First-principles data

r2SCAN+rVV10 predicts that SnZnSeTe (P2_1/m) (remark: doubtful: it includes the strain energy of another functional's geometry) has a formation energy per atom of -0.41 eV/atom.

r2SCAN-L gives WCuNi6 (P4/mmm) a N(E) within ~0.2 eV of E_F of 0.767 states/eV per atom.